Calculated properties

When Rb3Pm2DyO6 (C2/m, #12) is calculated with r2SCAN shifted to the HSE06 gap, the refractive index at long wavelengths is 1.85, the electronic permittivity is 3.41, the refractive index at 589 nm is 1.88, the birefringence at long wavelengths is 0.075, the birefringence at 589 nm is 0.081 and the Abbe number is 38. When ZrRh6Si4 (P-6m2, #187) is calculated with DFT-r2SCAN, the mean Bader basin volume (Zr) is 14.0 Å³, the mean Bader basin volume (Rh) is 16.5 Å³ and the mean Bader basin volume (Si) is 10.4 Å³. We ran r2SCAN+rVV10 on SmHoNCl3 (C2/m) and found that its mean electron mass is 1.60 m_e. When YCuSi (P-6m2, #187) is calculated with DFT-r2SCAN (remark: metallic, and in good metals electrons carry most of the heat), the electronic thermal conductivity by Wiedemann Franz at 300 K (PBEsol) is 23 W/(m K), the bulk over shear modulus is 1.75, the longitudinal sound speed is 5.84 km/s, the transverse sound speed is 3.33 km/s, the mean sound speed is 3.70 km/s, the Debye temperature is 414 K and the minimum lattice thermal conductivity is 0.98 W/(m K). We ran DFT-r2SCAN on Mg2Pd2In (P4/mbm, #127) and found that its states at the Fermi level per eV per atom of its element (Pd 4d) is 0.17, its states at the Fermi level per eV per atom of its element (In 5s) is 0.10 and its states at the Fermi level per eV per atom of its element (In 5p) is 0.65. When Na8TiP4 (Fd-3m) is calculated with DFT-r2SCAN, the r2SCAN gap without the coupling is 1.73 eV. We ran DFT-r2SCAN on WMo4Cr (P4/mmm) and found that its mean Bader charge (W) is -0.08 e, its mean Bader charge (Mo) is -0.03 e and its mean Bader charge (Cr) is 0.21 e. When SrAg2In2 (C2/m) is calculated with DFT-r2SCAN, the states at the Fermi level per eV per atom of its element (Sr 4d) is 0.44, the states at the Fermi level per eV per atom of its element (Ag 4d) is 0.046, the states at the Fermi level per eV per atom of its element (In 5s) is 0.058 and the states at the Fermi level per eV per atom of its element (In 5p) is 0.49. When NbRhPdAu (I-4m2) is calculated with DFT-r2SCAN, the resistivity times mean free path along worst axis is 15.6 ×10⁻¹⁶ Ω m². We ran r2SCAN+rVV10 on La5InTe8 (I-4, #82) and found that its nearest neighbours (La–Te) is 3.23 Å and its nearest neighbours (In–Te) is 3.33 Å. We ran r2SCAN+U on barium cobalt orthosilicate (P63, #173) and found that its bulk modulus is 76 GPa. When NiRu (Pmmn, #59) is calculated with DFT-HSE06, the calculated band gap is 0.00 eV. We ran r2SCAN+rVV10 on C15H12Br2O3 (P-1, #2) and found that its volume is 10.7 Å³/atom. When FeClF (P42/mmc, #131) is calculated with r2SCAN+U, the field gradient Vzz (F) is 10.5 ×10²¹ V/m² and the field gradient's asymmetry (F) is 0.01. We ran r2SCAN+rVV10 on Rh2SbTe2 (P63/mmc, #194) and found that its field gradient Vzz (Te) is -4.61 ×10²¹ V/m² and its field gradient's asymmetry (Te) is 0.00. We ran DFT-HSE06 on Mg3Ga2Sn2 (C2/m) and found that its calculated band gap is 0.00 eV.